Relaxed structures from a DFT study of NO adsorbed on Mo(110) precovered with 10.7 CO per nm²

They can include metastable forms and reference structures, such as a clean host or a free molecule. Learned potentials proposed many of the starting structures, and made any amorphous part.

A slab (C12Mo64NO13), relaxed in rev-vdW-DF2 with the first 32 atoms held:
90
Lattice="10.9074 0 0 -3.6358 10.2836 0 0 0 22.5" pbc="T T F"
Mo 0 0 6
Mo 2.727 0 6
Mo 5.454 0 6
Mo 8.181 0 6
Mo -0.909 2.571 6
Mo 1.818 2.571 6
Mo 4.545 2.571 6
Mo 7.272 2.571 6
Mo -1.818 5.142 6
Mo 0.909 5.142 6
Mo 3.636 5.142 6
Mo 6.363 5.142 6
Mo -2.727 7.713 6
Mo 0 7.713 6
Mo 2.727 7.713 6
Mo 5.454 7.713 6
Mo 0.909 1.285 8.226
Mo 3.636 1.285 8.226
Mo 6.363 1.285 8.226
Mo 9.089 1.285 8.226
Mo 0 3.856 8.226
Mo 2.727 3.856 8.226
Mo 5.454 3.856 8.226
Mo 8.181 3.856 8.226
Mo -0.909 6.427 8.226
Mo 1.818 6.427 8.226
Mo 4.545 6.427 8.226
Mo 7.272 6.427 8.226
Mo -1.818 8.998 8.226
Mo 0.909 8.998 8.226
Mo 3.636 8.998 8.226
Mo 6.363 8.998 8.226
Mo 0 0.021 10.433
Mo 5.43 0.004 10.438
Mo 4.547 2.54 10.441
Mo -0.899 2.583 10.434
Mo 1.836 2.602 10.445
Mo 7.269 2.559 10.435
Mo -1.814 5.133 10.422
Mo 6.347 5.126 10.446
Mo 0.909 5.168 10.427
Mo 0.009 7.71 10.438
Mo 3.642 5.127 10.473
Mo 2.751 7.732 10.487
Mo 5.469 7.707 10.499
Mo 8.174 7.723 10.476
Mo -0.922 10.256 10.479
Mo 4.553 10.282 10.472
Mo 2.701 3.838 12.6
Mo -1.856 8.953 12.626
Mo 3.549 9.053 12.643
Mo 0.838 1.21 12.684
Mo 9.054 1.237 12.67
Mo 3.606 1.3 12.694
Mo 6.346 1.277 12.684
Mo -0.035 3.804 12.663
Mo 8.201 3.833 12.68
Mo 5.47 3.86 12.673
Mo -0.91 6.408 12.665
Mo 1.796 6.366 12.682
Mo 7.382 6.401 12.667
Mo 6.327 8.934 12.713
Mo 4.604 6.425 12.79
Mo 0.878 8.982 12.779
N 4.879 8.219 13.938
C 0.307 0.276 14.407
C 2.779 2.007 14.406
C 1.973 8.427 14.435
C -0.247 9.447 14.427
C 2.135 5.531 14.494
C 8.391 1.089 14.597
C 5.602 1.472 14.575
C -0.144 3.248 14.629
C 4.998 4.359 14.581
C 7.471 7.124 14.576
C 7.858 4.148 14.675
C -0.633 6.279 14.694
O 4.702 7.099 14.685
O 2.547 2.258 15.522
O -0.622 9.527 15.531
O -3.483 10.234 15.52
O 2.225 5.242 15.615
O 2.301 8.328 15.551
O 8.255 0.959 15.738
O 5.397 1.482 15.716
O 4.854 4.5 15.719
O 7.533 7.398 15.698
O -0.205 3.071 15.768
O 7.789 4.23 15.824
O -0.557 6.273 15.844

A slab (C12Mo64NO13), relaxed in rev-vdW-DF2 with the first 32 atoms held:
90
Lattice="10.9074 0 0 -3.6358 10.2836 0 0 0 22.5" pbc="T T F"
Mo 0 0 6
Mo 2.727 0 6
Mo 5.454 0 6
Mo 8.181 0 6
Mo -0.909 2.571 6
Mo 1.818 2.571 6
Mo 4.545 2.571 6
Mo 7.272 2.571 6
Mo -1.818 5.142 6
Mo 0.909 5.142 6
Mo 3.636 5.142 6
Mo 6.363 5.142 6
Mo -2.727 7.713 6
Mo 0 7.713 6
Mo 2.727 7.713 6
Mo 5.454 7.713 6
Mo 0.909 1.285 8.226
Mo 3.636 1.285 8.226
Mo 6.363 1.285 8.226
Mo 9.089 1.285 8.226
Mo 0 3.856 8.226
Mo 2.727 3.856 8.226
Mo 5.454 3.856 8.226
Mo 8.181 3.856 8.226
Mo -0.909 6.427 8.226
Mo 1.818 6.427 8.226
Mo 4.545 6.427 8.226
Mo 7.272 6.427 8.226
Mo -1.818 8.998 8.226
Mo 0.909 8.998 8.226
Mo 3.636 8.998 8.226
Mo 6.363 8.998 8.226
Mo 2.727 0.006 10.43
Mo 7.241 2.54 10.426
Mo 4.522 2.578 10.422
Mo 0.007 7.719 10.421
Mo 2.74 7.704 10.448
Mo 4.567 10.261 10.446
Mo 5.458 0.008 10.463
Mo -0.898 2.58 10.482
Mo 1.83 2.563 10.453
Mo 0.91 5.122 10.478
Mo 3.635 5.145 10.463
Mo 6.366 5.152 10.451
Mo 9.07 5.155 10.457
Mo -2.723 7.704 10.464
Mo 5.473 7.699 10.475
Mo -3.634 10.28 10.456
Mo 6.344 1.312 12.594
Mo 8.131 3.834 12.6
Mo -0.907 6.425 12.611
Mo 0.911 1.291 12.694
Mo 3.659 1.323 12.688
Mo 9.081 1.288 12.676
Mo 0.027 3.86 12.674
Mo 2.726 3.858 12.705
Mo 5.471 3.851 12.655
Mo 1.804 6.44 12.698
Mo 4.559 6.413 12.722
Mo -1.799 9.033 12.667
Mo 0.9 9.008 12.683
Mo 3.642 9.001 12.674
Mo 6.391 8.991 12.713
Mo 7.279 6.44 12.818
N -1.504 4.725 13.853
C 8.144 1.991 14.327
O -1.948 5.993 14.33
C 0.872 6.993 14.419
C 0.075 9.627 14.441
C 2.804 9.705 14.384
C 0.175 1.88 14.497
C 1.958 4.44 14.495
C 3.717 6.885 14.515
C -2.59 9.303 14.526
C 5.562 9.604 14.469
C 3.24 2 14.561
C 6.471 6.897 14.632
C 5.373 4.072 14.693
O 7.795 2.267 15.409
O 0.549 7.067 15.535
O 2.632 10.02 15.495
O -0.04 2.1 15.618
O 1.694 4.543 15.623
O -0.058 9.721 15.595
O 5.386 9.764 15.61
O 3.137 2.138 15.709
O 3.508 7.018 15.653
O -2.757 9.359 15.674
O 5.343 4.155 15.841
O 6.341 6.997 15.777

A slab (C12Mo64NO13), relaxed in rev-vdW-DF2 with the first 32 atoms held:
90
Lattice="10.9074 0 0 -3.6358 10.2836 0 0 0 22.5" pbc="T T F"
Mo 0 0 6
Mo 2.727 0 6
Mo 5.454 0 6
Mo 8.181 0 6
Mo -0.909 2.571 6
Mo 1.818 2.571 6
Mo 4.545 2.571 6
Mo 7.272 2.571 6
Mo -1.818 5.142 6
Mo 0.909 5.142 6
Mo 3.636 5.142 6
Mo 6.363 5.142 6
Mo -2.727 7.713 6
Mo 0 7.713 6
Mo 2.727 7.713 6
Mo 5.454 7.713 6
Mo 0.909 1.285 8.226
Mo 3.636 1.285 8.226
Mo 6.363 1.285 8.226
Mo 9.089 1.285 8.226
Mo 0 3.856 8.226
Mo 2.727 3.856 8.226
Mo 5.454 3.856 8.226
Mo 8.181 3.856 8.226
Mo -0.909 6.427 8.226
Mo 1.818 6.427 8.226
Mo 4.545 6.427 8.226
Mo 7.272 6.427 8.226
Mo -1.818 8.998 8.226
Mo 0.909 8.998 8.226
Mo 3.636 8.998 8.226
Mo 6.363 8.998 8.226
Mo 1.813 2.57 10.43
Mo 4.537 2.551 10.445
Mo -1.809 5.157 10.448
Mo 0.921 5.159 10.433
Mo 3.634 5.15 10.432
Mo 2.753 7.717 10.432
Mo 5.464 7.716 10.445
Mo -3.618 10.266 10.436
Mo -0.937 10.279 10.432
Mo 8.182 0.034 10.482
Mo -0.912 2.58 10.473
Mo 7.257 2.584 10.499
Mo 6.365 5.136 10.454
Mo 0.019 7.737 10.451
Mo 8.175 7.704 10.457
Mo 1.799 10.281 10.47
Mo 9.156 1.224 12.637
Mo 0.884 8.973 12.595
Mo 0.897 1.252 12.685
Mo 3.637 1.308 12.671
Mo -0.037 3.792 12.676
Mo 2.695 3.836 12.668
Mo 8.11 3.812 12.717
Mo 5.398 3.936 12.668
Mo -0.947 6.346 12.694
Mo 1.768 6.367 12.676
Mo 4.52 6.386 12.693
Mo 7.263 6.441 12.707
Mo -1.796 8.993 12.682
Mo 3.593 8.958 12.663
Mo 6.343 8.993 12.709
Mo 6.343 1.327 12.789
N 7.933 2.2 13.939
C -1.876 5.596 14.365
C 2.636 9.092 14.445
C 0.987 6.165 14.549
C 6.728 7.182 14.545
C -1.06 8.497 14.511
C 5.583 9.731 14.454
C 1.214 0.652 14.61
C 4.184 1.137 14.623
C -0.189 3.131 14.605
C 3.882 6.548 14.623
O 6.938 1.643 14.683
C 2.763 3.676 14.719
C 5.809 4.192 14.663
O 8.825 5.322 15.49
O -0.796 8.362 15.634
O 2.281 9.109 15.553
O 5.364 10.013 15.563
O -0.346 2.941 15.734
O 0.802 6.063 15.691
O 6.644 7.335 15.694
O 1.258 0.5 15.758
O 4.352 1.093 15.764
O 5.971 4.305 15.799
O 3.731 6.575 15.77
O 2.764 3.634 15.869

A slab (C12Mo64NO13), relaxed in rev-vdW-DF2 with the first 32 atoms held:
90
Lattice="10.9074 0 0 -3.6358 10.2836 0 0 0 22.5" pbc="T T F"
Mo 0 0 6
Mo 2.727 0 6
Mo 5.454 0 6
Mo 8.181 0 6
Mo -0.909 2.571 6
Mo 1.818 2.571 6
Mo 4.545 2.571 6
Mo 7.272 2.571 6
Mo -1.818 5.142 6
Mo 0.909 5.142 6
Mo 3.636 5.142 6
Mo 6.363 5.142 6
Mo -2.727 7.713 6
Mo 0 7.713 6
Mo 2.727 7.713 6
Mo 5.454 7.713 6
Mo 0.909 1.285 8.226
Mo 3.636 1.285 8.226
Mo 6.363 1.285 8.226
Mo 9.089 1.285 8.226
Mo 0 3.856 8.226
Mo 2.727 3.856 8.226
Mo 5.454 3.856 8.226
Mo 8.181 3.856 8.226
Mo -0.909 6.427 8.226
Mo 1.818 6.427 8.226
Mo 4.545 6.427 8.226
Mo 7.272 6.427 8.226
Mo -1.818 8.998 8.226
Mo 0.909 8.998 8.226
Mo 3.636 8.998 8.226
Mo 6.363 8.998 8.226
Mo 2.735 0.024 10.391
Mo 1.82 2.578 10.442
Mo 4.534 2.585 10.441
Mo 3.631 5.141 10.443
Mo 6.357 5.131 10.417
Mo 5.476 0.014 10.467
Mo -0.909 2.57 10.46
Mo 7.268 2.551 10.468
Mo -1.798 5.149 10.475
Mo 0.928 5.133 10.451
Mo -0.001 7.702 10.479
Mo 2.731 7.715 10.452
Mo 5.463 7.717 10.465
Mo 8.161 7.721 10.451
Mo 4.577 10.263 10.475
Mo 7.263 10.276 10.456
Mo 6.356 1.3 12.608
Mo 7.268 6.439 12.607
Mo -1.812 9.056 12.584
Mo 0.921 1.262 12.665
Mo 3.669 1.304 12.681
Mo 9.108 1.284 12.708
Mo 2.726 3.845 12.697
Mo 0.013 3.856 12.695
Mo 5.466 3.873 12.687
Mo 8.168 3.87 12.7
Mo -0.906 6.393 12.673
Mo 1.814 6.425 12.695
Mo 4.528 6.406 12.662
Mo 0.899 9.01 12.686
Mo 3.643 8.991 12.706
Mo 6.356 8.986 12.821
N -2.242 7.555 13.83
O 7.33 7.574 14.326
C 8.233 1.929 14.429
C 7.408 4.633 14.419
C -0.128 9.495 14.37
C 2.74 9.701 14.385
C -0.779 4.35 14.498
C 1.976 4.314 14.524
C 0.999 6.958 14.476
C 3.965 7.025 14.524
C 0.443 1.506 14.641
C 3.445 1.869 14.623
C 4.777 4.311 14.55
C 5.604 9.613 14.608
O 7.913 2.051 15.546
O 7.279 4.951 15.532
O -0.55 9.521 15.458
O 2.501 10.014 15.488
O -0.946 4.533 15.634
O 0.732 7.057 15.605
O 1.829 4.417 15.672
O 4.63 4.441 15.693
O 3.821 7.194 15.665
O 0.292 1.591 15.783
O 3.388 1.986 15.771
O 5.443 9.721 15.751
